ordered ZnSn<sub>0.5</sub>Ge<sub>0.5</sub>O<sub>3</sub> (space group R3, rhombohedral), biaxially strained by -4.5% in the (0001) plane; DFT (PBE); cell volume per atom: 10.3 A^3/atom
Au4 Ce1 Si2 (space group Cmmm, orthorhombic), biaxially strained by +3% in the (100) plane; SevenNet-l3i5 (machine-learned potential); cell volume per atom: 19.3 A^3/atom
ordered Mg<sub>0.5</sub>Zn<sub>0.5</sub>O (space group R-3m, rhombohedral); DFT (PBE); cell volume per atom: 9.9 A^3/atom
La1 Y1 (space group P3m1, trigonal); MACE-MPA-0 (machine-learned potential); cell volume per atom: 34.9 A^3/atom
PdCuAuGe (space group F-43m), at 5 GPa; DFT (LDA); cell volume per atom: 14.2 A^3/atom
ordered TiSi<sub>0.5</sub>Ge<sub>0.5</sub> (space group Immm, orthorhombic); DFT (r2SCAN); cell volume per atom: 15.2 A^3/atom
Au1 Cu1 Sn2 (space group P-3m1, trigonal), +1.2% [0001] uniaxial strain; DFT (PBEsol); cell volume per atom: 20.4 A^3/atom
Mn1 O6 Se2 (space group P2<sub>1</sub>/c, monoclinic); PET-OMat-S (machine-learned potential); cell volume per atom: 14.7 A^3/atom